* bixbyite O₃Y₂, Ca_Y-N_O pair, charge +1, spin 1/2, on the Y site with 6 O at a mean 2.28 Å, about C1 symmetry, nucleus: Ca with 5 O at 2.27 to 2.33 Å and 1 N at 2.36 Å, part of the defect, 2.36 Å from the atom with the most spin: r2SCAN on HSE06 geometries (remark: the isotropic part lacks core polarization) ⁴³Ca Fermi contact coupling 1.28 MHz, anisotropic ⁴³Ca hyperfine constant b (A∥ = a + 2b) -1.28 MHz
* wurtzite AlN (space group #186), Ca_Al-Ge_Al pair, charge -1, spin 1/2, about C1 symmetry, nucleus: Ca with 5 N at 2.19 to 2.96 Å, part of the defect, 3.28 Å from the atom with the most spin: r2SCAN on HSE06 geometries (remark: this charge is never the stable one; the isotropic part lacks core polarization) ⁴³Ca Fermi contact coupling -0.02 MHz, anisotropic ⁴³Ca hyperfine constant b (A∥ = a + 2b) -0.12 MHz
* 4H-CSi, point defect Ca_Si, 4H polytype, charge -1, spin 1/2, on the quasi-cubic site of Si, about Cs symmetry, nucleus: Ca with 5 C at 2.23 to 2.95 Å, part of the defect, 2.23 Å from the atom with the most spin: r2SCAN on HSE06 geometries (remark: the isotropic part lacks core polarization) ⁴³Ca Fermi contact coupling -10.7 MHz, anisotropic ⁴³Ca hyperfine constant b (A∥ = a + 2b) -8.67 MHz